Simulation summary

- oxygen-vacancy–hydrogen complex near the interface of an amorphous Al2O3 film on amorphous InGaZnO4, 6.6 Å into the amorphous InGaZnO4 from interface 2: DFT (r2SCAN) (remark: one site in one model; one charge is only metastable; the glass itself may hold the carrier; the passivant doesn't stay bonded at the defect; includes a wider rearrangement of the stack; the same calculation in HSE06 missed its lab check) thermodynamic charge-state transition energy (+3/+1) measured from the valence band top of amorphous InGaZnO4 1.72 eV
- N_O near the interface of an a-SiO2 layer on a-InGaZnO4 (model #2), 3.5 Å into the amorphous InGaZnO4 from interface 1: HISS (remark: one site in one model; the same calculation in HSE06 missed its lab check) thermodynamic charge-state transition energy (+1/-1) measured from the valence band top of amorphous InGaZnO4 1.68 eV
- interstitial O near the interface of amorphous HfO2 on amorphous InGaZnO4, 1.4 Å into the amorphous InGaZnO4 from interface 1, bonded to 1 O at charge +2, bonded to 1 Ga + 3 Zn at charge -2: hybrid DFT (HSE06) (remark: one site in one model; includes a wider rearrangement of the stack; the defect moves or rebonds away from this site; not converged with the cell's size; this method missed its lab check) thermodynamic charge-state transition energy (+2/0) measured from the valence band top of amorphous InGaZnO4 1.37 eV, trap level (+2/0) below EC of a-InGaZnO4 1.26 eV, thermodynamic charge-state transition energy (+2/0) measured from the valence band top of amorphous HfO2 1.11 eV, trap level (+2/0) below EC of a-HfO2 4.44 eV